[HSE06 on r²SCAN geometries] InGaZnO4 (amorphous), O atom (bonded to 1 In, 1 Ga and 1 Zn at 1.80 to 2.18 Å), pristine, quenched model 2 (remark: such values missed their lab check; a learned potential made the glass): C_Q (e²qQ/h) of ¹⁷O = 5.80 MHz